orthorhombic ordered In0.75Ga0.25P0.75As0.25 [Amm2, #38] (+2% biaxial strain parallel to (001)) was studied in evGW0@r2SCAN, where its theoretical band gap equals 1.08 eV. Within SCAN+rVV10, rhombohedral YScSb2 [R-3m, #166] is found to have a theoretical band gap of 0.00 eV.